{"compound": "PdGeTeS₂", "space_group": "C2/m, No. 12", "method": "r²SCAN+rVV10", "elastic modulus c11 [GPa]": 35.6, "elastic modulus c12 [GPa]": 12.4, "elastic modulus c13 [GPa]": 11.4, "elastic modulus c22 [GPa]": 114, "elastic modulus c23 [GPa]": 21.0, "elastic modulus c33 [GPa]": 35.6}
{"compound": "Sr₂Pd₃", "space_group": "Immm, No. 71", "method": "DFT (r2SCAN)", "G [GPa]": 25.1, "E [GPa]": 67.0, "Poisson's ratio σ": 0.33, "theoretical density [g/cm^3]": 7.04, "bulk modulus under hydrostatic loading [GPa]": 66.1, "universal anisotropy index A^U": 1.1}
{"compound": "Zn₃GaCr₈S₁₆", "space_group": "R3m, No. 160", "method": "DFT (r2SCAN)", "elastic modulus c11 [GPa]": 155, "elastic modulus c12 [GPa]": 59.6, "elastic modulus c13 [GPa]": 53.0, "elastic modulus c33 [GPa]": 160, "elastic modulus c44 [GPa]": 41.2, "elastic modulus c14 [GPa]": -8.8}
{"compound": "La₅Zr₃N₈", "space_group": "R-3m, No. 166", "method": "DFT (r2SCAN)", "ρλ along the worst axis [×10⁻¹⁶ Ω m²]": 18.3}
{"compound": "Sm₂NiSnO₆", "space_group": "P2₁/c, No. 14", "method": "r²SCAN+U", "Ni-site m_spin magnitude (incl. SOC, excl. 4f moments) [μB]": 1.72}
{"compound": "Ba₂AcUO₆", "space_group": "P2₁/c, No. 14", "method": "r²SCAN+U", "formation energy from the elements [eV atom⁻¹]": -3.50}
{"compound": "Hf₄PdZn", "space_group": "Cmmm, No. 65", "method": "DFT (r2SCAN)", "formation energy from the elements [eV atom⁻¹]": -0.36}
{"compound": "Rb₃Sr₂BiO₆", "space_group": "C2/m, No. 12", "method": "r²SCAN shifted to the HSE06 gap", "photon energy at which the direct absorption coefficient reaches 1 μm⁻¹ [eV]": 3.27, "calculated absorption onset relative to the band gap [eV]": 0.26, "photon energy at which the direct absorption coefficient reaches 10 μm⁻¹ [eV]": 3.67, "direct absorption coefficient at 589 nm [per μm]": 0.00, "ideal solar conversion efficiency of a 0.5 micron thick PV cell without phonon-assisted absorption [%]": 2.3}